Simulation summary

r2SCAN ΔSCF on r2SCAN+rVV10 geometries gives a surface Ta atom (bonded to 10 Ta, and to N of the adsorbate; level with the adsorbate-free surface's top heavy atom; one of 3 alike) beside the adsorbed product of the step NH2* → NH* + H* (earlier: NH2 is adsorbed alone) on clean (110) surface of tantalum (at a coverage of 0.81/nm²) (remark: the product may have lower forms) a Ta 4f7/2 binding energy (referenced to the Fermi level, calibrated to one measured line) of 22.08 eV, a ΔE<sub>B</sub>(Ta 4f7/2) relative to the substrate line of 0.52 eV, an initial-state term of ΔE<sub>B</sub>(Ta 4f7/2) relative to the substrate line of 0.53 eV and a core-hole screening contribution to the Ta 4f7/2 BE shift relative to the substrate signal of -0.01 eV. RPBE ΔSCF on r2SCAN+rVV10 geometries predicts that a surface Ta atom (bonded to 3 N, and to Cl of the adsorbate; level with the adsorbate-free surface's top heavy atom; one of 2 alike) beside reacted SiMe3Cl (split into C2H6Si (on Ta), CH3 (on Ta) and Cl (on Ta)) on bare θ-TaN(0001), ending in Ta (coverage 1.12 per nm²) (remark: its lab check passed, but had no case like this; the surface is metastable, as it has a lower form; its calibration, in a metal, may not carry over; other products may be lower) has a Ta 4f7/2 binding energy (referenced to the Fermi level, calibrated to one measured line) of 22.68 eV. PBEsol ΔSCF on r2SCAN+rVV10 geometries predicts that a Ta atom (bonded to 5 Cl, and to Ge of the surface) of intact adsorbed TaCl5 on bare Si<sub>0.5</sub>Ge<sub>0.5</sub>(100) in the p(2×2) buckled-dimer reconstruction (at a coverage of 0.82/nm²) (remark: its lab check passed, but had no case like this; one random arrangement of the alloy; partly dissociated, with a bond stretched by over 18%; its calibration, in a metal, may not carry over; less sure, as electrons probably drifted into a level that the hole pulls down; less sure for a transition metal in a compound) has a binding energy E<sub>b</sub> of the tantalum 4f7/2 level with respect to the vacuum level of the surface without adsorbates (calibrated to one measured line) of 30.25 eV.